Simulation summary

DFT (LDA) predicts that Ag2In2Te3Se (space group Pc) (remark: doubtful: it includes the strain energy of another functional's geometry) has an E_f of -0.21 eV/atom.
LAK gives HgCd3S2Se2 (space group R3m) (remark: doubtful: it includes the strain energy of another functional's geometry) an E_f of -0.67 eV/atom.
GAM predicts that Pt3Ta4Ti (space group Cmmm) has an E_f of -0.33 eV/atom.
DFT-PBEsol gives Mg2Zn3S4Te (space group R3m) an E_f of -0.86 eV/atom.
DFT-PBEsol gives CoCu4In3 (space group P3m1) an E_f of 0.34 eV/atom.
BEEF-vdW gives Sc6PAs5 (space group C2/m) (remark: doubtful: it includes the strain energy of another functional's geometry) an E_f of -1.36 eV/atom.
PET-OMat-S (machine-learned potential) predicts that Fe3Ni2 (space group I4/mmm) has an E_f of 0.01 eV/atom.
DFT-r2SCAN gives MoSi4Ti2V4W (space group Cm) an E_f of -0.26 eV/atom.
DFT-PBEsol gives Fe3Ni5 (space group R-3m) an E_f of -0.01 eV/atom.
WC gives Br3Cs3MoO3 (space group R3) (remark: doubtful: it includes the strain energy of another functional's geometry) an E_f of -1.84 eV/atom.
DFT-r2SCAN gives Ga2Hg2Sr (space group P4/nmm) an E_f of -0.37 eV/atom.
DFT-r2SCAN predicts that BaGa2GeO6 (space group R-3) has an E_f of -2.29 eV/atom.
BEEF-vdW predicts that CdHg2MgTe4 (space group P4mm) has an E_f of -0.22 eV/atom.
DFT-PBEsol gives Cr3Ni (space group Cmmm) an E_f of 0.05 eV/atom.
DFT-PBEsol predicts that InLa2Si2 (space group C2/m) has an E_f of -0.61 eV/atom.
PET-OMat-S (machine-learned potential) predicts that AuIn5 (space group Cmmm) has an E_f of -0.04 eV/atom.
PET-OMat-S (machine-learned potential) predicts that BiFe5Se4 (space group Immm) (remark: not the ground state) has an E_f of 0.20 eV/atom.
DFT (LDA) predicts that BiO6OsSr2 (space group R-3) has an E_f of -2.25 eV/atom.
DFT-r2SCAN predicts that BBe2F2KO3 (space group R-3c) has an E_f of -3.07 eV/atom.
DFT-PBEsol gives Pb3Se2Te2Zn (space group R-3m) an E_f of -0.36 eV/atom.
DFT-r2SCAN predicts that ZnHg2Te3 (space group Cmc21) has an E_f of -0.31 eV/atom.
BEEF-vdW gives AsBiGa2 (space group I-42d) (remark: doubtful: it includes the strain energy of another functional's geometry) an E_f of -0.12 eV/atom.
mBEEF gives Mn5PtCo6 (space group Cmmm) (remark: doubtful: it includes the strain energy of another functional's geometry) an E_f of -0.20 eV/atom.
r²SCAN+rVV10 predicts that C2HfV2 (space group Immm) (remark: doubtful: it includes the strain energy of another functional's geometry) has an E_f of -0.80 eV/atom.